LAK predicts that interstitial H in a stack of amorphous SiO2 between Mo(110) electrodes with 1.8 more O per nm² (3.8 Å inside the electrode from interface 1, 8.9×10¹³ per cm²) (remark: one site in one model; includes a wider rearrangement of the stack; only its sign was checked against measurements) has a shift of the electron barrier (positive if the effective work function rises) of -0.03 eV.

r2SCAN meta-GGA predicts that polar orthorhombic (Pca21) HfO2 with Lu on 12.5% of the cation sites and compensating vacancies on 3.12% of the O sites (stress-free, one quasi-random Hf28Lu4O62 cell) has a mean static permittivity (at fixed strain) of 22.1, a static permittivity along the long axis a (at fixed strain) of 19.1, a static permittivity along b (at fixed strain) of 22.6 and a static permittivity along the polar axis c (at fixed strain) of 24.6.

r2SCAN+rVV10 on rev-vdW-DF2 geometries predicts that an ordered monolayer of the alkyne C14H26 (R-C≡CH → RCC* + ½ H2, R = dodecyl) on clean TiN(100) (packing density 4.48 molecules/nm², 2 per supercell) (remark: this kind of calculation missed its lab check; such changes were mostly too negative) has a change in work function on coating of 0.82 eV.

HSE06-D3(BJ)//r2SCAN+rVV10 predicts that the reaction H2(g) → H* + H* (dissociative adsorption; H goes to the Al adatom and H to the N rest atom) at an adatom and the nearest rest atom (bare Al and bare N) on Al-adatom-stabilized clean AlN(000-1)-(2×2) surface (surface cell area 1.00 nm²) (remark: r2SCAN+rVV10 missed its lab check on barriers) has an activation barrier (from the adsorbed state) of 0.38 eV, a transition-state energy (relative to the separated reactants) of 0.13 eV and a reverse barrier of 2.86 eV.

HSE06 on r2SCAN geometries predicts that 3C-SiC (space group F-43m) doped with 3.0×10²¹ cm⁻³ Te occupying 6.25% of the C sites (periodic charge-neutral doping, pristine r2SCAN lattice constants, SOC not included) (remark: not checked against measurements) has a Fermi level above the conduction band edge (undoped host with as many electrons in rigid bands) of 1.439 eV and a density of states at the Fermi level (undoped host with as many electrons in rigid bands) of 7.9e+21 per eV per cm³.

HISS gives boron substituting for a threefold-coordinated silicon atom bonded to three nitrogen atoms close to the interface of SiO2 on Si3N4 (6.8 Å into the a-Si3N4 from interface 1) (remark: one site in one model; shallow levels aren't counted) a stable charge with the Fermi level at the VBM of amorphous Si3N4 of 0.00 e and a stable charge with the Fermi level at the CBM of amorphous Si3N4 of -2 e.

optB88-vdW//rev-vdW-DF2 gives atomic Si adlayer on Co/Si-terminated CoSi(100) (1.17 nm² surface supercell) (remark: not checked against measurements) a mean formation energy per adsorbate (0.9 per nm², against SiH4(g) and H2(g)) of -0.15 eV, a mean formation energy per adsorbate (2.6 per nm², against SiH4(g) and H2(g)) of -0.27 eV, a mean formation energy per adsorbate (12.8 per nm², against SiH4(g) and H2(g)) of -0.29 eV, a mean formation energy per adsorbate (13.7 per nm², against SiH4(g) and H2(g)) of -0.25 eV and a mean formation energy per adsorbate (15.4 per nm², against SiH4(g) and H2(g)) of -0.18 eV.

optB88-vdW//rev-vdW-DF2 predicts that the reaction SiCl2CH3* → SiClCH3* + Cl* on Mo(110) (remark: not checked against measurements) has a reaction energy (each species adsorbed separately) of -0.45 eV.

CCSD(T)//ωB97X-D3(BJ) predicts that electron-impact ion-pair formation from gas-phase MoOClBr giving MoOBr⁺ and Cl⁻ (remark: not checked against measurements; some of this molecule's thresholds have a large triples correction) has a thermochemical threshold energy at 0 K of 9.07 eV.

r2SCAN with a full core hole gives an O atom (neighbours Ga at 1.84 Å (which has 4 O), Ga at 1.84 Å (4 O), In at 2.18 Å (5 O)) in low-density a-InGaZnO4 (ρ = 4.75 g/cm³) (undefected host, quenched structure no. 2, broadening width 1 eV, energies corrected to reproduce the experimental peak in ZnO) (remark: such values missed their lab check; a learned potential made the glass) an onset of the O K-edge absorption (where the cross-section reaches 0.25 Mb) of 532.19 eV, a centroid of the O K-edge absorption (over 528 to 548 eV) of 538.78 eV and a peak energy of the O K-edge absorption (the only peak) of 536.0 eV.

HSE06 hybrid DFT gives the Ba-Hg-Tl compound BaHg2Tl2 (space group P42/mnm) (r²SCAN geometry) a mean Fermi velocity of 5.73 ×10⁵ m/s.

optB88-vdW//rev-vdW-DF2 gives CHCC on the Al/Co-terminated (110) surface of CoAl (remark: the same calculation in rev-vdW-DF2 missed its lab check) a formation energy (against CH4(g) and H2(g)) of 4.43 eV.

GGA-PBEsol predicts that Co migration by the interstitial mechanism in 4H-SiC (space group P63mc) (path: the lowest for long-range travel within one plane, charge +1) (remark: the supercell may bias an open shell's anisotropy; not checked against measurements) has a slope of the migration barrier with tensile biaxial strain in the (001) plane of -112 meV/%, a slope of the migration barrier with tensile strain under uniaxial stress along [100] (minimum over orientations) of -77 meV/% and a slope of the migration barrier with tensile strain under uniaxial stress along [100] (maximum over orientations) of -2 meV/%.

PBEsol ΔSCF on r2SCAN geometries predicts that O-site P (PO) in α-aluminum oxide (space group R-3c) (charge -1, atom: Al with 5 O at 1.81 to 2.16 Å and 1 P at 2.09 Å, 2.1 Å from the defect) (remark: such values missed their lab check, which had only other elements) has a core-level Al 2p binding-energy shift (relative to the perfect crystal) of -1.47 eV.

PBE0-D3(BJ)/SMD//B3LYP-D4 predicts that the aqueous-phase reaction between H2O2 and GeHF(SiH3)2 forming H2O and GeHF(SiH3)(OSiH3) (undissociated solutes at 1 mol L⁻¹ in pure water, no explicit solvent molecules) (remark: checked against only a few measurements) has a Gibbs energy of reaction at 25 °C of -422.8 kJ/mol.

ωB97M(2)//PBE0-D3(BJ) gives the gas-phase reaction CoHBr → Co + HBr (remark: not checked against measurements) an activation enthalpy at 298 K (one step) of 232.2 kJ/mol.

r2SCAN-D4//ωB97X-D3(BJ) gives gas-phase V(NH2)3⁺ production via e⁻ + V(NH2)4 → V(NH2)3⁺ + NH2 + 2e⁻ (remark: not checked against measurements) a thermochemical threshold energy at 0 K of 10.03 eV.

HSE06 ΔSCF on r2SCAN geometries gives an O atom (neighbours Ga at 1.89 Å (which has 5 O), In at 2.16 Å (6 O), In at 2.26 Å (6 O), In at 2.33 Å (6 O)) in amorphous In-Ga-Zn-O (In:Ga:Zn = 10:1:1) (defect-free, melt-quenched sample 3) (remark: not checked against measurements; a learned potential made the glass) a core-level O 1s binding-energy shift (relative to its element's mean in the defect-free film) of 0.09 eV.

r2SCAN+rVV10 predicts that a surface Si atom (bonded to 3 Si, and to C of the adsorbate; 0.4 Å below the adsorbate-free surface's top heavy atom) beside intact adsorbed EtCOOH on bare (100)-oriented silicon surface with asymmetric dimers in a primitive (2×2) pattern (coverage 0.85 × 10¹⁴ cm⁻²) has a shortest bond length Si-Si of 2.33 Å, a longest bond length Si-Si of 2.34 Å and a bond length Si-C (to the adsorbate) of 2.03 Å.

B2GP-PLYP-D3(BJ)//ωB97X-D3(BJ) predicts that the gas-phase dissociative electron attachment e⁻ + Ir(NMe2) → Ir⁻ + NMe2 (remark: not checked against measurements) has a thermochemical threshold energy at 0 K of 1.44 eV.

GGA-PBEsol gives the (2 2 -1) free surface of WSi2 (tungsten disilicide) (C11b structure, unreconstructed, vicinal to (110), third lowest-energy edge termination in PBEsol at midway chemical potentials, whose least coordinated atom is W with 5 neighbours, with 1 fewer Si atom per period than the crystal and its terraces would have) (remark: not checked against measurements) a work function of 4.2 eV.

TASK on r2SCAN geometries predicts that Sb-doped ZnO (P63mc, 2.08% of Zn sites substituted, 8.8×10²⁰ cm⁻³) (neutral impurities periodically arranged on sites of 3m symmetry, undoped crystal's r2SCAN cell dimensions, no spin-orbit interaction) (remark: not checked against measurements; another form is close in energy, and other methods may prefer it) has a dopant scattering potential for electrons (rms matrix element times cell volume, between states 0.60 Å⁻¹ apart and 1.05 eV from the band edge) of 86 eV Å³.

scalar-relativistic r2SCAN gives the O–Si pair (neutral atoms, isolated) (lowest electronic state found, interaction energy divided by the bare nuclear Coulomb repulsion) (remark: not checked against measurements) a screening function (0.1 Å apart) of 0.526, a screening function (0.125 Å apart) of 0.462, a screening function (0.15 Å apart) of 0.410, a screening function (0.2 Å apart) of 0.330, a screening function (0.25 Å apart) of 0.267 and a screening function (0.3 Å apart) of 0.213.

r2SCAN meta-GGA predicts that Ru (space group P63/mmc) (in biaxial tension in (0001), equal strains in the plane, free along its normal) has a volume change (at 0.8% biaxial strain) of 1.2 %, a volume change (at 2% biaxial strain) of 2.9 %, a volume change (at 4% biaxial strain) of 5.8 %, a volume change (at 6% biaxial strain) of 8.6 %, a volume change (at 8% biaxial strain) of 11.2 % and a volume change (at 10% biaxial strain) of 13.6 %.